DFT results

the aqueous cleavage of the Si-Si bond of Si(OH)3-SiF3 (a cluster model of silicon) by OH⁻, 3 further explicit waters, etchant at 1 mol/L, associative path
functional: r2SCAN-D4/SMD//B3LYP-D4
remark: this method missed its lab check
Gibbs energy of the fourth transition state relative to the separated reactants (Si-O forms and 2 H transfers, 25 °C): -8.5 kJ/mol
free energy of the product complex with respect to the isolated reactants at 25 °C: -125.0 kJ/mol

the gas-phase dissociation Co(tBu-dad)2⁻ → Co(tBu-dad) + tBu-dad⁻, tBu-dad: 1,4-di-tert-butyl-1,4-diazabutadiene
functional: ωB97M-V//ωB97X-D3(BJ)
remark: not checked against measurements; spin-contaminated; a ground state's spin is unsure
E_diss at 0 K: 3.92 eV

a single C adatom on Pd(100)
functional: RPBE
remark: not checked against measurements; the program warned about an electronic state; the slab's magnetism may be an artefact
adsorption energy referenced to the isolated gas-phase atom (negative if bound): -7.539 eV

ZnTe, Ni substitutional on Zn (Ni(Zn)), ground-state configuration in each charge state
functional: HSE06 hybrid DFT
remark: not checked against measurements
Ω_rel at q = 0: -3.6 Å3
slope of the defect formation energy versus biaxial strain in the (001) plane (tensile positive) for charge state 0: 10 meV/%
strain derivative of the defect formation energy for uniaxial stress along [110] (tensile strain positive), charge state 0, minimum over defect orientations: -4 meV/%
maximum ∂E_form/∂ε over orientations, uniaxial tension along [110] with lateral relaxation, charge state 0: 14 meV/%

the reaction H2O2* → 2 OH* on Ir(111) precovered with 7.8 CO per nm², 1.03 nm² cell
functional: optB88-vdW//rev-vdW-DF2
remark: the same calculation in rev-vdW-DF2 missed its lab check on clean surfaces' barriers; the layer rearranges into a higher form than its reference, and a lower one may exist; any barrier to entering the layer is left out
Ea,app (from the gas-phase reactant): -0.35 eV

α-Al2O3 (R-3c), interstitial Cu, charge +2, 1 unpaired electron, no free-carrier scattering, 1e20 defects/cm³, averaged over directions
functional: r2SCAN + T-matrix and Boltzmann transport
remark: this method missed its lab check on dopants that give free carriers; the defect's scattering is probably a little low; leaves out scattering by the defect's spin or reorientation
lattice thermal conductivity at 300 K with defect scattering from force-constant changes only (defect mass neglected): 24.9 W m-1 K-1

reaction AlCl3* → AlCl2* + Cl* on Al-terminated θ-CuAl2(001) precovered with 3.8 (Cp) per nm², cell cross-section 1.83 nm^2
functional: optB88-vdW//rev-vdW-DF2
remark: the same calculation in rev-vdW-DF2 missed its lab check on clean surfaces' barriers; the surface itself rearranges; the layer rearranges into a higher form than its reference, and a lower one may exist; the search may have missed a lower arrangement of the layer; only an estimate, as no saddle converged; it binds differently on the clean surface; the clean surface's cell may differ in width
ETS(covered) − ETS(clean), both relative to the gas phase: 1.72 eV

amorphous indium gallium oxide with an atomic In:Ga ratio of 1:2, O atom (bonded to 1 In and 2 Ga; 2.40 Å from the defect) at an O vacancy (charge +2; the missing O was bonded to 1 In and 2 Ga; nearest metals Ga at 2.0 Å, Ga at 2.1 Å, In at 2.2 Å, Ga at 3.3 Å and Ga at 3.5 Å)
functional: r2SCAN meta-GGA
remark: not checked against measurements; a learned potential made the glass; without the cell's charged background, about 0.2 eV higher per unit of positive charge; with the core hole its sign may differ
initial-state oxygen 1s core-electron binding energy minus its mean value in the film without defects: 0.22 eV
defect-induced initial-state shift in the O 1s binding energy of the same atom: 0.49 eV